Formula  Symmetry  Case  Method  Voronoi atomic spin population ρ [electrons]
β-Si3N4  P6_3/m  interstitial Si (Si_i), charge +1, spin 1/2, about S6 symmetry, nucleus: Si with 6 N at 2.51 to 2.53 Å and 6 Si at 2.84 to 2.85 Å, part of the defect and with the most spin  DD-PBE0 on HSE06 geometries  0.667